HSE gives C on Hf's site in monoclinic HfO2 in P21/c (neutral, C relaxed off the site, like an interstitial beside a vacancy) an on-site force constant of C along the softest direction of 25.1 eV/Å², an intermediate principal value of the onsite force-constant tensor Φii of the carbon atom of 67.3 eV/Å² and an on-site force constant of C along the stiffest direction of 83.1 eV/Å². GGA-PBEsol gives a C-on-N substitution in c-BN (charge -1) a C self-force constant (same in all directions) of 44.2 eV/Å². r²SCAN gives a C-on-As substitution in gallium arsenide GaAs (charge -1) a C self-force constant (same in all directions) of 14.4 eV/Å². HSE predicts that substitutional C in Si (neutral) has a C self-force constant (same in all directions) of 14.6 eV/Å². r²SCAN predicts that a C-on-In substitution in indium arsenide InAs (charge +1) (remark: the host's gap nearly or wholly closes in this functional) has a C self-force constant (same in all directions) of 9.2 eV/Å². HSE predicts that a C-on-B substitution in zinc-blende BP in #216 (neutral, 1 unpaired electron) (remark: from a small supercell, whose images affect the defect strongly) has a C self-force constant (same in all directions) of 19.3 eV/Å². GGA-PBEsol predicts that a C-on-O substitution in magnesium oxide MgO (charge +4, C relaxed off the site, like an interstitial beside a vacancy) has an on-site force constant of C along the softest direction of 24.3 eV/Å², an intermediate principal value of the onsite force-constant tensor Φii of the carbon atom of 24.3 eV/Å² and an on-site force constant of C along the stiffest direction of 30.2 eV/Å². GGA-PBEsol gives a C-on-O substitution in c-In2O3 (charge +4, C relaxed off the site, like an interstitial beside a vacancy) (remark: rough, as an atom is too loosely held to be harmonic) an on-site force constant of C along the softest direction of 7.5 eV/Å², an intermediate principal value of the onsite force-constant tensor Φii of the carbon atom of 45.4 eV/Å² and an on-site force constant of C along the stiffest direction of 56.0 eV/Å².